Calculations on In3SbTe2 (indium antimony telluride) in I4/mmm, #139 with r2SCAN+rVV10 yield an unscreened intraband plasma energy of 5.91 eV, a lowest unscreened intraband plasma energy over electric-field directions of 5.02 eV, a lowest plasmon energy of 13.97 eV, a solar-weighted absorptance of an optically thick sample of 41 %, a T_lum (film thickness 10 nm) of 16 % and a spectral width of the indefinite-permittivity range of 0.00 eV.

Calculations on Ba2SmNbO6 (barium samarium niobate) in Fm-3m, #225 with r²SCAN (remark: 4f levels left out) yield a dE_g/dP of 17.9 meV/GPa, a computed derivative of the band gap with respect to ln V of -2.59 eV, a computed volume deformation potential of the minimum direct band gap of -2.51 eV and a bulk modulus B of 145 GPa.

With r²SCAN, we obtain for Ba4SrCa2 in R-3m a mean Bader charge on barium atoms of 0.31 e, a mean Bader charge on strontium atoms of 0.07 e and a mean Bader charge on calcium atoms of -0.59 e.

Calculations on FeCoB2 in Pmn21, #31 with r²SCAN yield a free-carrier plasma frequency of 2.97 eV, an rms Fermi velocity ⟨v_F²⟩^(1/2) of 2.42 ×10⁵ m/s, a figure of merit ρ_0λ of 15.3 ×10⁻¹⁶ Ω m², a lowest plasma frequency ω_p of 2.84 eV, a highest plasma frequency ω_p in any direction of 3.11 eV and a ρλ product along the best axis of 12.5 ×10⁻¹⁶ Ω m².

Calculations on MnAl3 in I4/mmm, #139 with r²SCAN yield a d ln M/d ln V of 2.36 and a bulk modulus B of 80.4 GPa.

With r²SCAN, we obtain for Rb3K2IO6 in C2/m, #12 an unsigned quadrupole coupling constant (QCC) of I of 6.22 MHz and a maximum iodine nuclear quadrupole resonance (NQR) frequency of 1.77 MHz.

Calculations on Ag3CrF7 in Cm, #8 with r2SCAN+U yield a density of states at the Fermi level of 0.14 per eV per atom.

Calculations on Bi2FeAlO6 in R3, #146 with HSE yield a highest Fe on-site moment magnitude within atom-centered spheres of 3.99 μ_B and a highest O on-site moment magnitude within atom-centered spheres of 0.13 μ_B.

Calculations on Y2SnSe4 in C2/m, #12 with r2SCAN+rVV10 yield a Pugh's ductility index (B/G) of 2.04, a speed of sound (longitudinal) of 3.91 km/s, a shear sound velocity of 2.13 km/s, an average sound velocity of 2.38 km/s, a Debye temperature θ_D of 230 K and a κ_ph,min of 0.48 W/(m K).

Calculations on C16H17NO4 in P21, #4 with HSE yield a computed E_g^dir of 4.58 eV and a computed band gap in the presence of spin-orbit coupling of 4.53 eV.

With r²SCAN, we obtain for Hf8C4ON3 in R-3m, #166 a Fermi-level DOS projected onto Hf 5d orbitals (per eV per Hf atom) of 0.28, a Fermi-level DOS projected onto C 2p orbitals (per eV per C atom) of 0.075, a Fermi-level DOS projected onto O 2p orbitals (per eV per O atom) of 0.072 and a Fermi-level DOS projected onto N 2p orbitals (per eV per N atom) of 0.080.

With r²SCAN, we obtain for Ba8MgIn2 in Immm, #71 a Ba 5p electron count per atom (filled states) of 6.0, a Ba 5p-band center vs. E_F (occupied states) of -14.55 eV, an In 5s electron count per atom (filled states) of 1.7, an In 5s-band center vs. E_F (occupied states) of -4.84 eV, an In 5p electron count per atom (filled states) of 3.6 and an In 5p-band center vs. E_F (occupied states) of -0.80 eV.

With r²SCAN, we obtain for PdPtSb in Pnma, #62 a reflectance dip wavelength of 420 nm and a reflectivity at the dip wavelength of 43 %.

With r²SCAN, we obtain for TiV6Fe2 in C2/m, #12 a worst-axis resistivity scaling figure of merit ρ_0 × λ of 17.9 ×10⁻¹⁶ Ω m².

With r²SCAN, we obtain for VNi4Pt in F-43m, #216 a V 3d electron count per atom (filled states) of 3.9, a V 3d-band center vs. E_F (occupied states) of -2.22 eV, a Ni 3d electron count per atom (filled states) of 8.8, a Ni 3d-band center vs. E_F (occupied states) of -2.24 eV, a Pt 5d electron count per atom (filled states) of 9.0 and a Pt 5d-band center vs. E_F (occupied states) of -3.74 eV.

With r²SCAN, we obtain for VMnRu in P3m1 a formation energy of -0.2 eV/atom.